Calculated properties

- gas-phase dissociative electron attachment e⁻ + Ga(OMe) → Ga⁻ + OCH3: B2GP-PLYP-D3(BJ)//ωB97X-D3(BJ) (remark: not checked against measurements; an atom's spin-orbit lowering may be too small) thermochemical threshold at 0 K 3.98 eV
- silicon nitride wet-etch step in which aqueous HF with HCl breaks the Si-N bond of the model cluster Si(NHSiH3)2F-NHSiH3, 3 additional explicit water molecules, 1 M preassociated etchant, associative pathway: ωB97M-V/SMD//B3LYP-D4 (remark: this method missed its lab check; in ωB97M-V/SMD it lies below a neighboring minimum, so is no barrier from that side) ΔG_TS4 relative to the sum of the isolated reactants (H transfer, T = 25 °C) -39.3 kJ/mol
- CrOF5⁻ (aq), six-coordinate octahedral, total spin 0: ωB97M-V/SMD//B3LYP-D4 with no outer waters HOMO energy -12.196 eV, LUMO eigenvalue (state may have diffuse character) -3.706 eV, implicit-solvent free energy of solvation -219.4 kJ/mol, molecular dipole moment referenced to the center of mass 4.62 D
- CH3NC(CH3)NCH/Ru(10-15) adsorption system: RPBE//rev-vdW-DF2 (remark: the same calculation in rev-vdW-DF2 missed its lab check) formation energy taking CH4(g), NH3(g) and H2(g) as reference states 5.40 eV
- gaseous cyclopentanone: binary-encounter-Bethe (BEB) theory on Hartree-Fock orbitals with an ωB97M-V threshold (remark: not checked against measurements) electron kinetic energy at the ionisation cross-section peak (E_peak) 82 eV
- wurtzite GaN alloyed with Gd at 33.3% of the cation sites, relaxed lattice parameters and positions (zero stress), one Ga32Gd16N48 SQS, no configurational averaging: HSE06 (remark: this method missed its lab check; 4f levels left out) theoretical VBM–CBM gap (counting any defect levels) 2.87 eV
- Ca + Rb system (two neutral atoms in free space), lowest state found, E(AB) − E(A) − E(B): scalar-relativistic ωB97M-V (remark: not checked against measurements) interatomic potential at 0.6 Å 773.7 eV, interatomic potential at 0.7 Å 487.9 eV, interatomic potential at 0.8 Å 320.4 eV, interatomic potential at 0.9 Å 213.1 eV, interatomic potential at 1 Å 143.1 eV, interatomic potential at 1.1 Å 99.61 eV
- W (110), bare, reaction CoCp(CO)2 → C7H4CoO2* + H* (by C-H scission; CoCp(CO)2 = dicarbonyl(cyclopentadienyl)cobalt), A = 1.13 nm², P = 10 Pa: transition-state theory on rev-vdW-DF2//r2SCAN+rVV10 (remark: this method missed its lab check on sticking probabilities; assumes that the H is carried off; the adsorbed molecule has a nearly broken bond; with estimated vibrations) log10(net TOF / s⁻¹) at 150 °C, without competing reactions 0.9, log10(net TOF / s⁻¹) at 250 °C, without competing reactions 3.3, log10(net TOF / s⁻¹) at 350 °C, without competing reactions 4.1, log10(net TOF / s⁻¹) at 450 °C, without competing reactions 4.2
- h-BN, silicon on the boron site (SiB): r2SCAN+rVV10 with HSE06 band edges (remark: a charge may not be stable; such peaks were too low in GaN; this method missed its lab check on levels) vertical emission energy for radiative hole capture by the 0 state 1.74 eV
- conversion of adsorbed AlH(CH3)2F and adsorbed RuF4 into adsorbed Al(CH3)2F and adsorbed RuHF4 on Al-terminated RuAl(100): optB88-vdW//rev-vdW-DF2 (remark: the same calculation in rev-vdW-DF2 missed its lab check; the barrier may be too low, as DFT didn't follow the whole path; a much lower path may exist) barrier height from the separately adsorbed reactants 1.35 eV
- L10 GaTi (P4/mmm, tetragonal), DFT-r2SCAN optimised crystal structure: LAK + Boltzmann transport with a constant mean free path (remark: not checked against measurements) three-axis average of the transverse orbital MR at a field-mean free path product of 100 T nm 0.47 %, three-axis average of the transverse orbital MR at a field-mean free path product of 1000 T nm 18 %, orbital LMR at B × MFP = 100 T nm (mean of three axes) 0.29 %, orbital LMR at B × MFP = 1000 T nm (mean of three axes) 8.1 %
- removal of one fluorine atom from an isolated FCO molecule to leave CO: r2SCAN-D4//ωB97X-D3(BJ) (remark: not checked against measurements) bond cleavage energy at 0 K 1.94 eV
- AuCu3-type Ga3Lu: TASK (remark: not checked against measurements) AFS (sum of spin-up and spin-down) 33.8 Å⁻², average Fermi velocity 11.2 ×10⁵ m/s, g(EF), electronic density of states per atom at the Fermi level 0.391 states/(eV atom)
- O adatom on free-standing monolayer MoSi2N4: HSE06 (remark: such values missed their lab check) (1+/0) CTL above the VBM -0.16 eV, (1+/0) CTL below the CBM 2.45 eV, vacuum-aligned ε(+1/0) -5.96 eV, (0/1-) CTL above the VBM 0.53 eV, (0/1-) CTL below the CBM 1.75 eV, vacuum-aligned ε(0/-1) -5.26 eV
- gaseous PdF4, name: palladium tetrafluoride: ωB97X-D3(BJ) Hirshfeld atomic charge of Pd 1.08 e, Hirshfeld net atomic charge on each fluorine -0.27 e, spin population (Hirshfeld) of the palladium atom 1.07, Hirshfeld ρs per F atom 0.23
- rutile TiO2 with 2 La for Ti and 2 Cl for O in 8 formula units, lowest arrangement found, stress-free, space group P1: r2SCAN+rVV10 (remark: not checked against measurements; the rutile cell is probably only metastable; the rutile cell is partly reconstructed) La-site ECoN 5.2, maximum displacement d_max of La from its ideal site 0.83 Å, maximum displacement d_max of O from its ideal site 0.72 Å, maximum displacement d_max of Cl from its ideal site 0.36 Å
- bare Ru(0001) as against amorphous SiO2 with 4.1 × 10¹⁴ OH/cm², initial uptake of (ethylcyclopentadienyl)(pyrrolyl)ruthenium after the inhibitor aniline (100 Pa; a full layer wherever it stays), precursor pressure at the surface 10 Pa: transition-state theory on rev-vdW-DF2//r2SCAN+rVV10 (no better than guessing on published processes) (remark: this method missed its lab check on sticking probabilities; first steps on ideal surfaces, not a film's selectivity; one patch of a glass that a learned potential made; the slab has a lower form; this approach missed its lab check on selectivity; uptake on Ru(0001) may be too high; uptake on SiO2 is rough) log10(R_Ru(0001)/R_SiO2) for uptake at 250 °C 5.6, log10(R_Ru(0001)/R_SiO2) for uptake at 350 °C 4.8
- CH3NHCH/Ni(111) adsorption system: rev-vdW-DF2 Bader net charge Q_ads -0.21 e, Δφ on adsorption at 0.85 nm² per adsorbate -1.07 eV, highest harmonic vibrational frequency of the adsorbate 3325 1/cm
- Si(100)-(2×1), with one H on each dimer atom, band of the bend of CH bonded to two C and Ru (the 2nd highest in wavenumber of 6 such; one mode per cell) at the reacting site after the step Si-H* + RuCp2 → Si-Ru(C5H5)* + CpH, 1.2 nm² cell: r2SCAN+rVV10 (remark: the product may have lower forms) harmonic frequency 1270 1/cm, harmonic band position after H → D exchange 997 1/cm
- CaF2 (Fm-3m), fluorite-type structure, in shear on (001) along [100], other stresses relaxed: r²SCAN (remark: past the first instability in r2SCAN) normal strain εn across the shear plane at γ = 24.5% 1.3 %, normal strain εn across the shear plane at γ = 28% 2.0 %, normal strain εn across the shear plane at γ = 31.5% 2.9 %, normal strain εn across the shear plane at γ = 35% 3.9 %, normal strain εn across the shear plane at γ = 38.5% 5.1 %, normal strain εn across the shear plane at γ = 42% 6.4 %
- amorphous HfO2 film surface with an areal OH density of 6.7/nm², (tert-butyl)(dimethylamino)dimethylsilane adsorbed, simulation cell cross-section 1.19 nm²: transition-state theory on r2SCAN+rVV10 (remark: not checked against measurements; one patch of a glass that a learned potential made) Arrhenius activation energy for molecular desorption (250 °C) 1.08 eV, lg(A/s⁻¹) for desorption of the undissociated molecule, T = 250 °C 19.3, log10(k_des/s⁻¹) for molecular desorption at 150 °C 6.5, log10(k_des/s⁻¹) for molecular desorption at 250 °C 8.9, log10(k_des/s⁻¹) for molecular desorption at 350 °C 10.6, log10(k_des/s⁻¹) for molecular desorption at 450 °C 11.8
- ZnO (P63mc) with Hf on 1.39% of the Zn sites (5.9×10²⁰ cm⁻³), periodic array of neutral dopants, at the undoped r2SCAN lattice, no spin-orbit coupling: r²SCAN (remark: not checked against measurements) root-mean-square matrix element for electron scattering by dopants, multiplied by the cell volume, at wavevector transfer 0.40 Å⁻¹ and 0.54 eV from the band edge 77 eV Å³
- CH3C(CH)CH* on Si-terminated Mo3Si(110): optB88-vdW//rev-vdW-DF2 (remark: the same calculation in rev-vdW-DF2 missed its lab check) formation energy ΔEf with respect to gaseous CH4 and H2 3.19 eV
- the gas-phase dissociative ionization e⁻ + ClF5 → ClF4 + F⁺ + 2 e⁻: CCSD(T)//ωB97X-D3(BJ) (remark: not checked against measurements) thermochemical threshold at 0 K 19.08 eV